DFT results

formula & space group & method & elastic Debye temperature [K] \\
\hline
LaAgSi & Cmcm & r²SCAN & 311.9 \\
tetragonal Au1 Ni1 Pd1 Ti1 & #119 & PBEsol & 347.6 \\